Simulation summary

According to r2SCAN meta-GGA, AgInO(SeO4) [C2/c] has an electric field gradient Vzz at Se of 1.37 ×10²¹ V/m² and an EFG asymmetry parameter η at the Se site of 0.46.